Calculated properties

When a neutral C vacancy (next to 5 Ta and 1 Zr) in ZrTa3C4 (space group I4/mmm) (40-atom cell, from the pure elements) is calculated with WC (remark: doubtful: it includes the strain energy of another functional's geometry), the formation energy E_f is 0.67 eV.
We ran r²SCAN+D3(BJ) on NiNb2S4TeSe (space group No. 2) and found that its V/N is 20.5 Å³/atom.